Formula	Case	Functional	Remark	⁷³Ge quadrupolar coupling constant [MHz]	Spin density integrated over the atom's Voronoi cell [electrons]
quartz-type GeO<sub>2</sub>	fluorine-fluorine pair (F<sub>O</sub>–F<sub>O</sub>), charge +1, spin 1/2, about C1 symmetry, nucleus: Ge with 3 O at 1.73 to 2.08 Å, part of the defect and with the most spin	DD-PBE0 on HSE06 geometries	this charge is never the stable one	-89.2	0.533